First-principles data

PBEsol+DMFT run on Ni₂Nb₂Y in I4/mmm finished: highest long-lived on-site d-electron moment in the paramagnetic (PM) phase = 0.211 μB, max. d-shell μ_inst = 1.781 μB, quasiparticle mass renormalization = 1.199
PBEsol+DMFT run on TiZn2Si in P4/mmm, -2% biaxial strain in the (001) plane finished: highest long-lived on-site d-electron moment in the paramagnetic (PM) phase = 0.123 μB, max. d-shell μ_inst = 1.691 μB, quasiparticle mass renormalization = 1.131